At the DFT (r2SCAN) level, a (001)-oriented Nb$_4$GeSe$_8$ surface [F-43m, cubic] (5.2 Å film) shows an E$_{vac}$ − E$_F$ of 4.89 eV. According to DFT (r2SCAN), a (010)-oriented ordered Ga$_{0.75}$Al$_{0.25}$N surface [Cm, monoclinic] (7.9 Å film) has a mean distance to the closest neighbouring atom of 1.873 Å, an extent of the slab's atomic coordinates along the surface normal of 6.438 Å and a minimum atomic pair distance r$_{min}$ of 1.786 Å. According to hybrid DFT (HSE06), rutile tin dioxide [P4$_2$/mnm, tetragonal] has a formation energy of -1.73 eV per atom. Experimentally, it has a formation enthalpy of -1.995 eV/atom (tetragonal, 298.15 K). According to r2SCAN+rVV10, Cr substituting for Ti in rhombohedral BaTiO3 [R3m] (7.14% Cr) has a total spin magnetic moment of the cell of 2 μB and a largest on-site spin moment of 1.798 μB. At the HSE06+D3 level, an atomically thin sheet of ordered W$_{0.5}$Mo$_{0.5}$S$_{0.5}$Se$_{1.5}$ [P2$_1$/m, monoclinic] (1 layer) shows a cleavage energy E$_{cl}$ of 0.36 J/m2. At the DFT (r2SCAN) level, Na substituting for Bi (site 2 of 2) in rhombohedral BaBiO3 [R-3] (1 in 8) shows a unit-cell parameter a of 6.120 Å, a c-axis lattice parameter of 14.87 Å, a ⟨d⟩ from the doped site to its 6 NNs of 2.291 Å and a relative change in volume per atom of -3.047 %. At the HLE17 level, a neutral v$_\text{K}$ center (site 3 of 3) in ordered Rb$_{0.5}$K$_{1.5}$AgSb [Pm, monoclinic] (32-atom cell) shows a largest on-site spin moment of 0.180 μB. At the DFT (r2SCAN) level, a Ta$_\text{Hf}$ center (8-fold site) in Pb$_3$CuHf$_5$ [P6$_3$/mcm, hexagonal] (5% Ta) shows a unit-cell parameter a of 8.647 Å, a c-axis lattice parameter of 5.835 Å, a ⟨d⟩ from the doped site to its 8 NNs of 2.994 Å and a relative change in volume per atom of -0.665 %. At the DFT (PBEsol) level, Ru$_4$LaB$_4$ [P4$_2$/n, tetragonal] shows a density of states within about 0.4 eV of the Fermi energy of 0.526 states/eV per atom. At the DFT (r2SCAN) level, a neutral v$_\text{Ti}$ center in PbTiO$_4$ [I4$_1$md, tetragonal] (24-atom cell) shows a largest on-site spin moment of 0.562 μB. According to hybrid DFT (HSE06), the (10-10) surface of Nb2IrCo3 [P63/mmc] (4.1 Å film) (remark: doubtful: it includes the strain energy of another functional's geometry) has a surface energy σ of 2.71 J/m2. According to OFR2, a neutral v$_\text{Si}$ center (4-fold site) in NiNbSi$_2$ [P4/nmm, tetragonal] (32-atom cell, from the pure elements) (remark: doubtful: it includes the strain energy of another functional's geometry) has an E$_{form}$ of 2.89 eV.